DFT results

[r2SCAN+rVV10] RuNaCsCl6 [C2]: electron density of states mass = 18 m_e, effective density of conduction states at 300 K = 1.9e+21 per cm³, distance to the next conduction band of its spin = 0.00 eV, hole mass = 9.1 m_e, hole density of states mass = 7.9 m_e, effective density of valence states at 300 K = 5.6e+20 per cm³
[hybrid DFT (HSE06)] C12H12BN8Tl [P-1]: calculated band gap = 5.20 eV
[r2SCAN+rVV10 shifted to the HSE06 gap] C4H6N4O8 [P-1]: refractive index at long wavelengths = 1.69, electronic permittivity = 2.84, refractive index at 589 nm = 1.71, birefringence at long wavelengths = 0.067, birefringence at 589 nm = 0.073, Abbe number = 35
[DFT (r2SCAN)] Sn3AuPd4Ca2 [P-4m2]: reflectance (450 nm) = 46 %, reflectance (550 nm) = 59 %, reflectance (633 nm) = 70 %, reflectance (650 nm) = 71 %
[DFT (r2SCAN)] Ru2Y3La2 [C2/m]: unscreened plasma energy of free electrons = 2.36 eV, least unscreened plasma energy over polarisations = 1.84 eV, lowest plasmon = 11.29 eV, sunlight absorbed by an opaque piece = 42 %, daylight through a 10 nm film = 22 %, width of hyperbolic range = 0.00 eV
[DFT (r2SCAN)] Cu3Sn [P63/mmc]: reflectance (450 nm) = 63 %, reflectance (550 nm) = 64 %, reflectance (633 nm) = 60 %, reflectance (650 nm) = 58 %
[DFT (r2SCAN)] GaPO4·H2O [C2/c]: field gradient Vzz (Ga) = 11.1 ×10²¹ V/m², field gradient's asymmetry (Ga) = 0.29, quadrupole coupling size (Ga) = 45.9 MHz, highest NQR line (Ga) = 23.3 MHz, field gradient Vzz (H) = 2.32 ×10²¹ V/m², field gradient's asymmetry (H) = 0.06
[DFT (r2SCAN)] Pt5Ni4Co4 [I4/m]: states at Fermi level with spin-orbit coupling = 0.68 per eV per atom, cohesive energy with spin-orbit coupling = 4.88 eV/atom
[DFT (r2SCAN)] Pd2TbSi [Pnma]: states at the Fermi level = 0.35 per eV per atom
[r2SCAN+rVV10] Ba4Zn3 [I4/mmm]: reflectance (450 nm) = 54 %, reflectance (550 nm) = 52 %, reflectance (633 nm) = 54 %, reflectance (650 nm) = 55 %
[r2SCAN shifted to the HSE06 gap] K3Tb2DyO6 [C2/m]: refractive index at 589 nm (perpendicular to the ab plane) = 1.78, refractive index at 589 nm (along a) = 1.86, refractive index at 589 nm (along b) = 1.86
[DFT (r2SCAN)] Ga2Mg6Sr [P4/mmm]: reflectance (450 nm) = 73 %, reflectance (550 nm) = 75 %, reflectance (633 nm) = 72 %, reflectance (650 nm) = 71 %
[r2SCAN+rVV10] ScYSe3 [R3]: hole mass (in the ab plane) = 1.0 m_e, hole mass (along c) = 0.38 m_e
[r2SCAN+rVV10] AuCuCs2Cl6 [I4/mmm]: electron mass (in the ab plane) = 0.22 m_e
[hybrid DFT (HSE06)] Ba2Sr2Sb3 [C2/m]: calculated least direct gap = 1.25 eV, calculated band gap with spin-orbit coupling = 1.11 eV, calculated least direct gap with spin-orbit coupling = 1.16 eV
[DFT (r2SCAN)] GeTa3S6 [P6_3/mcm]: formation energy = -1.08 eV/atom
[DFT (r2SCAN)] MnMoVTi [P4mm]: interband ε2 (0.5 eV) = 82, interband ε2 (0.75 eV) = 51, interband ε2 (1 eV) = 46, interband ε2 (1.25 eV) = 39, interband ε2 (1.5 eV) = 38, interband ε2 (2 eV) = 26
[DFT (r2SCAN)] ZnPrSbO [P4/nmm] (remark: 4f levels left out): gap slope with pressure = -3.7 meV/GPa, calculated gap slope with log volume = 0.25 eV, calculated least direct gap slope with log volume = 0.25 eV, hydrostatic bulk modulus = 66.4 GPa
[r2SCAN shifted to the HSE06 gap] Li2Sr8B20O36(B2O5)(OH)2 [P-1]: refractive index at long wavelengths = 1.63, electronic permittivity = 2.65, refractive index at 589 nm = 1.64, birefringence at long wavelengths = 0.047, birefringence at 589 nm = 0.049, Abbe number = 82
[DFT (r2SCAN)] OsInBaO6 [P312]: electrons per atom (filled shells, Ba 5p) = 5.9, band centre from the valence band top (filled shells, Ba 5p) = -11.81 eV, electrons per atom (filled shells, In 5s) = 0.5, band centre from the valence band top (filled shells, In 5s) = -5.72 eV, electrons per atom (filled shells, In 5p) = 0.6, band centre from the valence band top (filled shells, In 5p) = -4.68 eV
[r2SCAN+rVV10] Cs3YPu2Se6 [C2/m]: electron density of states mass = 19 m_e, effective density of conduction states at 300 K = 2.1e+21 per cm³, distance to the next conduction band of its spin = 0.00 eV, hole density of states mass = 18 m_e, effective density of valence states at 300 K = 1.9e+21 per cm³, distance to the next valence band of its spin = 0.00 eV
[DFT (r2SCAN)] AlInZnZr [Pmmm]: bulk modulus = 103 GPa
[DFT (r2SCAN)] Ir9W2Ti [P4/mmm]: interband ε2 (3 eV) = 37, interband ε2 (5 eV) = 13
[r2SCAN+rVV10] ScBi2Tl3Se6 [C2/m]: quadrupole coupling size (Sc) = 1.74 MHz, highest NQR line (Sc) = 0.351 MHz